With r2SCAN, we obtain for Zr₆Ni₁₆Si₇ G-phase a zirconium 4d density of states at the Fermi energy per eV per zirconium atom of 0.64, a nickel 3d density of states at the Fermi energy per eV per nickel atom of 0.54 and a silicon 3p density of states at the Fermi energy per eV per silicon atom of 0.29.

Calculations on InSeF [C2/m] with r²SCAN+rVV10 yield a pressure coefficient of the band gap dE_g/dP of -136 meV/GPa, a calculated band-gap deformation potential dE_g/d ln V of 2.75 eV, a calculated V(∂Eg^dir/∂V) of 0.78 eV and a modulus of hydrostatic compression of 20.2 GPa.